Computed values

| formula | case | method | remark | result |
|---|---|---|---|---|
| α-cristobalite SiO2(101) with 4.9 single silanols per nm² | O atom (in C6H15O6Si; bonded to H and O; accepting an H bond from O, donating an H bond to O) of the adsorbed product of the step O-Si(OEt)3* + O3 → O-Si(OEt)2(OCHMe-OOOH)* (earlier: Si(OEt)4 binds at O-H and loses OEt as EtOH), coverage 0.61 per nm² | r²SCAN ΔSCF on r²SCAN+rVV10 geometries | not checked against measurements; the product may have lower forms | initial-state component of the O 1s binding-energy shift with respect to O bonded to one other O in the free O₃ molecule -0.34 eV |
| fluorinated m-HfO₂(001) with 7.6 bridging F/nm² | O atom (bonded to C) of intact adsorbed CO, adsorption density 0.95 nm⁻² | r²SCAN ΔSCF on r²SCAN+rVV10 geometries | not checked against measurements; one of several forms of this termination; the surface is metastable, as it has a lower form | ΔBE_initial(O 1s) vs. O bonded to C in CO(g) 1.36 eV |
| hydroxylated (0001) surface of hexagonal La₂O₃ with 10.0 OH groups per nm² | surface O atom (bonded to H and 3 La; donating an H bond to F; 0.2 Å below the adsorbate-free surface's top heavy atom) beside reacted ClF3 (split into ClF2 (on La) and F (on La)), adsorption density 0.83 nm⁻² | r²SCAN ΔSCF on r²SCAN+rVV10 geometries | its lab check passed, but had no case like this; one of several forms of this termination; the surface is metastable, as it has a lower form; the substrate's O line converged slowly; other products may be lower | O 1s initial-state shift vs. the substrate line 0.48 eV |
| SiO₂/Si(111) stack (structure 2) | O atom (bonded to 2 Si at 1.60 to 1.62 Å with an angle of 161°; 4.1 Å from the defect's centre; 1.9 Å into the amorphous SiO2 from the interface) at a Si dangling bond (backed by three Si, a centre of the Pb family) (charge 0; spin moment 1 μB; 1.1 Å into the Si from the interface) in a stack | PBEsol ΔSCF on HSE06 geometries | atoms' shifts narrowly missed their lab check; one small model of the interface | initial-state component of the O 1s CLS vs. the same atom in the defect-free cell 0.00 eV; core-hole screening contribution to the O 1s shift with respect to the same atom in the absence of the defect -0.02 eV |
| Al2O3 on As-terminated In0.5Ga0.5As(001) | added O atom (bonded to 1 H at 0.96 Å and 2 Al at 1.84 to 2.05 Å; 0.7 Å into the amorphous Al2O3 from the interface) at an As dangling bond (backed by one Al, one Ga and one In) with added OH (charge -1; spin moment 1 μB; 0.1 Å into the In0.5Ga0.5As from the interface) in a stack | PBEsol ΔSCF on HSE06 geometries | atoms' shifts narrowly missed their lab check; one small model of the interface; the alloy is an ordered stand-in; the passivant doesn't stay bonded at the defect; the defect has rebonded away from its first site | ΔE_init(O 1s) relative to the mean binding energy inside defect-free a-Al₂O₃ -0.17 eV; O 1s final-state shift, referenced to the mean peak position in the interior of the pristine amorphous Al₂O₃ -0.23 eV |
| (0001)-oriented α-Al₂O₃ with its surface hydroxylated to 15.3 bridging OH per nm² | O atom (in C4H10AlO3; bonded to H, O and Al; donating an H bond to O) of the adsorbed product of the step O-AlEt2* + O3 → O-AlEt(CH2CH2-OOOH)* (earlier: AlEt3 monomer binds at O-H and loses Et as C2H6), adsorption density 0.73 nm⁻² | r²SCAN ΔSCF on r²SCAN+rVV10 geometries | its lab check passed, but had no case like this; the product may have lower forms | O 1s initial-state shift vs. the substrate line 3.49 eV |